Computed values

VSiSb in P4/nmm, (100) surface, 7.0 Å film | HSE06 hybrid DFT (remark: doubtful: it includes the strain energy of another functional's geometry) | E$_{surf}$ 1.41 J/m2
Ag$_2$SnSTe$_2$ in Cmc2$_1$, No. 36, (100) slab, film thickness 19.9 Å | HSE06 hybrid DFT | E$_{surf}$ 0.08 J/m2
NaLi2AgI4 in I-42m, (100) surface, 6.6 Å film | DFT (PBEsol) | E$_{surf}$ 0.29 J/m2
Y$_2$IrNi in P2$_1$/m, No. 11, (100) slab, film thickness 5.2 Å | DFT-LDA (remark: doubtful: it includes the strain energy of another functional's geometry) | E$_{surf}$ 1.34 J/m2
MgGa$_2$GeN$_4$ in I$\bar{4}$2m, No. 121, (100) slab, film thickness 6.9 Å | r²SCAN+SOC (remark: doubtful: it includes the strain energy of another functional's geometry) | E$_{surf}$ 3.33 J/m2
AuSn$_4$Sb in C2/c, No. 15, (001) slab, film thickness 11.8 Å | PET-OMAD-S (machine-learned potential) | E$_{surf}$ 0.38 J/m2
Ba$_2$MgP$_2$ in Cmc2$_1$, No. 36, (100) slab, film thickness 8.9 Å | PET-OMat-S (machine-learned potential) | E$_{surf}$ 0.68 J/m2
ScFe$_4$Si$_2$ in P4$_2$/mnm, No. 136, (001) slab, film thickness 9.3 Å | DFT (PBEsol) | E$_{surf}$ 2.82 J/m2
BaNi$_3$Ga$_2$ in P$\bar{1}$, No. 2, (001) slab, film thickness 13.9 Å | DFT (PBEsol) | E$_{surf}$ 0.81 J/m2
AgAlSe$_2$ in R$\bar{3}$m, No. 166, (10$\bar{1}$0) slab, film thickness 6.4 Å | r2SCAN meta-GGA | E$_{surf}$ 0.24 J/m2
La4RhPd in P4/mcc, (101) surface, 4.7 Å film | SevenNet-l3i5 (machine-learned potential) | E$_{surf}$ 0.34 J/m2
VNi in P4/nmm, No. 129, (001) slab, film thickness 10.8 Å | r²SCAN+rVV10 | E$_{surf}$ 3.31 J/m2
PdAu$_4$Ag$_4$ in I4/mmm, No. 139, (001) slab, film thickness 8.0 Å | HSEsol (remark: doubtful: it includes the strain energy of another functional's geometry) | E$_{surf}$ 1.22 J/m2
L10 VPt, (101) slab, film thickness 11.0 Å | HSE06 hybrid DFT (remark: doubtful: it includes the strain energy of another functional's geometry) | E$_{surf}$ 2.61 J/m2
Ti$_2$NiAl in I4/mmm, No. 139, (100) slab, film thickness 8.2 Å | DFT-LDA (remark: doubtful: it includes the strain energy of another functional's geometry) | E$_{surf}$ 2.09 J/m2
BaIrIn$_2$ in Cmcm, No. 63, (001) slab, film thickness 8.1 Å | MACE-MPA-0 (machine-learned potential) | E$_{surf}$ 0.65 J/m2
LaAuAs in P3m1, No. 156, (11$\bar{2}$0) slab, film thickness 6.6 Å | PET-OMAD-S (machine-learned potential) | E$_{surf}$ 0.80 J/m2
V$_3$W$_3$Cr$_2$ in Immm, No. 71, (010) slab, film thickness 4.3 Å | PET-OMat-S (machine-learned potential) | E$_{surf}$ 2.88 J/m2
Ti$_2$PdN in P6$_3$/mmc, No. 194, (11$\bar{2}$0) slab, film thickness 7.4 Å | r²SCAN+D3(BJ)-ATM (remark: doubtful: it includes the strain energy of another functional's geometry) | E$_{surf}$ 2.44 J/m2
MgSc$_3$In$_2$ in P$\bar{3}$m1, No. 164, (10$\bar{1}$0) slab, film thickness 8.6 Å | DFT (PBEsol) | E$_{surf}$ 1.31 J/m2
Sc$_4$RuCu$_2$Ga in R$\bar{3}$m, No. 166, (10$\bar{1}$0) slab, film thickness 5.3 Å | PET-OMAD-S (machine-learned potential) | E$_{surf}$ 1.59 J/m2
Na$_2$TlPS$_4$ in I$\bar{4}$2m, No. 121, (100) slab, film thickness 14.1 Å | r²SCAN+rVV10 | E$_{surf}$ 0.39 J/m2
AgCo$_2$NiF$_8$ in Cmmm, No. 65, (010) slab, film thickness 10.2 Å | r²SCAN+rVV10 (remark: not the ground state) | E$_{surf}$ 0.49 J/m2
Mo2C in Pnnm, (010) surface, 13.0 Å film | PET-OMat-S (machine-learned potential) | E$_{surf}$ 2.80 J/m2
ScTiGe$_4$ in Amm2, No. 38, (010) slab, film thickness 5.6 Å | MACE-MPA-0 (machine-learned potential) (remark: doubtful: the cell's symmetry or starting geometry may have kept it from a lower structure) | E$_{surf}$ 1.41 J/m2
Nb2W2Mo3 in C2/m, (001) surface, 21.1 Å film | r2SCAN meta-GGA | E$_{surf}$ 3.51 J/m2
Mn3B2 in P4/mbm, (101) surface, 5.1 Å film | HISS (remark: doubtful: it includes the strain energy of another functional's geometry) | E$_{surf}$ 2.09 J/m2
Ni3Ge in I4/mmm, (100) surface, 3.6 Å film | PET-OMat-S (machine-learned potential) | E$_{surf}$ 1.81 J/m2
TaMo6 in R-3m, (10-11) surface, 7.6 Å film | r2SCAN meta-GGA | E$_{surf}$ 3.34 J/m2
delta-Al$_3$Ni$_2$ in P$\bar{3}$m1, No. 164, (11$\bar{2}$0) slab, film thickness 4.0 Å | r2SCAN meta-GGA | E$_{surf}$ 1.87 J/m2
Hf$_2$PbC MAX phase, (11$\bar{2}$0) slab, film thickness 5.0 Å | rev-vdW-DF2 (remark: doubtful: it includes the strain energy of another functional's geometry) | E$_{surf}$ 2.11 J/m2
ZrAuAl$_2$ in Cmcm, No. 63, (001) slab, film thickness 13.4 Å | PET-OMat-S (machine-learned potential) | E$_{surf}$ 1.56 J/m2